α-cristobalite SiO2(101) with 4.9 single silanols per nm², band of the skeletal bend at CH bonded to two C and Hf (mixed with the bend of CH bonded to two C and Hf; skeletal bend at Hf bonded to 11 C and O; the higher in wavenumber of 2 such; 4 modes per cell) at the reacting site after the step O-H* + HfCp2Me2 → O-Hf(C5H5)2Me* + CH4, 1.6 nm² cell
functional: GGA-PBEsol
remark: such values missed their lab check in r2SCAN+rVV10; the product may have lower forms
mean harmonic wavenumber weighted by IR intensity: 827 cm⁻¹

β-Si3N4(0001) with 6.0 NH2 and 6.0 NH per nm², band of the rock of CH2 bonded to C and Si (mixed with the rock of CH2 bonded to two C; one mode per cell) at the reacting site after the step N-H* + Si(nPr)(OMe)3 → N-Si(nPr)(OMe)2* + MeOH, 1.5 nm² cell
functional: r2SCAN+rVV10
remark: such values missed their lab check in r2SCAN+rVV10; the product may have lower forms
harmonic frequency ω: 681 cm⁻¹